We ran r²SCAN+rVV10 with HSE06 band edges on a film of Cu(001) on In2O3(01−12) (corundum type) and found that its electron injection barrier is 0.00270 eV.

We ran r²SCAN+rVV10 with HSE06 band edges on a Pbcn W2C(101) contact to R-3m GaGeTe(0001) (remark: this method failed a lab check: a barrier's change between two metals on one substrate) and found that its electron injection barrier is 0.639 eV and its hole injection barrier is 0.165 eV.

We ran r²SCAN+rVV10 with HSE06 band edges on Fm-3m Au(111) on Fm-3m K2Te(111) (remark: this method failed a lab check: a barrier's change between two metals on one substrate) and found that its electron injection barrier is 1.19 eV and its hole injection barrier is 1.60 eV.

We ran r²SCAN+rVV10 with HSE06 band edges on a film of Rh(001) on TiO2(001) (anatase type) and found that its electron injection barrier is 0.649 eV. When Rh on TiO2 (rutile) is measured, the Schottky barrier for electrons is 0 eV (n-type, in hydrogen atmosphere).